{"compound": "CsS2Tm", "space_group": "R-3m", "method": "rev-vdW-DF2", "volume [Å³ per atom]": 27.7}